At the r²SCAN-D4//ωB97X-D3(BJ) level, the homogeneous gas-phase abstraction Ru(C4H6)(C6H5C2H5) + O → Ru(cyclo[C(CHCH3)CHCHCHCHCH])(CH2CHCHCH2) + OH (PhEt: ethylbenzene) (remark: the same calculation in ωB97M-V missed its lab check on transition metals' reaction enthalpies) shows an enthalpy of reaction at 298 K of -85.5 kJ mol⁻¹.

According to PBE0-D3(BJ)//ωB97X-D3(BJ), the gas-phase insertion TaH3Cp2 + SiCl2 → TaH2(SiHCl2)Cp2 (remark: the same calculation in ωB97M-V missed its lab check on transition metals' reaction enthalpies) has an enthalpy of reaction at 298 K of -237.3 kJ mol⁻¹.